Computed values

crystal; space group; case; theory; remark; result
rhombohedral ordered Sr0.5Ca0.5Se (10-17) surface; No. 166; terminated by a half layer of Sr, with Se beneath, from the bulk band edges; HSE06; -; ionization potential 4.65 eV
Ba2Ge; Pnma; Na on Ba's site, site 4c at 0.15 0.25 0.58; r²SCAN with HSE06 band edges; -; "acceptor ionization energy (0/-) 0.01 eV; (0/-) thermodynamic transition level below the conduction band edge 0.31 eV"
tetragonal BaMo4O16P2; No. 121; K replacing Ba; r²SCAN with HSE06 band edges; further charges may be stable; "no-phonon line energy for electron trapping by the defect in charge state 0 1.73 eV; Franck–Condon relaxation energy on electron trapping by the 0 charge state 0.94 eV; mean energy of the phonons coupled to electron capture by a center of charge 0 75 meV; HR factor S, lower limit (e⁻ capture, charge state 0) 12.5; classical barrier for nonradiative electron capture in the 0 charge state 0.17 eV; luminescence peak if a centre of charge 0 captures an electron radiatively 0.79 eV"
L21 InTiNi2 (1 0 0) surface; -; terminated by a half layer of Ni, with TiIn beneath; r2SCAN; -; E_surf 2.18 J/m²
monoclinic WO3; No. 14; interstitial Ru; HSE06; further charges may be stable; emission FWHM at room temperature for hole capture in charge state +3 0.67 eV
ScAl3; R-3m; neutral Sc vacancy, site 3a at 0 0 0, Sc-rich; r2SCAN; -; ΔE_f 2.25 eV
Si2N2O; Cmc21; C on N's site next to a vacancy of N; r2SCAN; "C_N–v_N(+1) can rearrange into a lower defect; C_N–v_N can rearrange into a lower defect; v_N can rearrange into a lower defect"; pairing energy (positive means attraction) for (C_N–V_N)• from C_N× + V_N• 0.23 eV
SrxCa1−xTa2O6 (x = 0.917); No. 62; randomly substituted solid solution; r2SCAN; -; atomic volume 13.1 Å³ per atom